Calculations on Pb₂CGe in R3m, rhombohedral with PET-MAD-S 1.6 (machine-learned potential) yield a lowest zone-center optical phonon frequency (negative if imaginary) of 41.42 1/cm.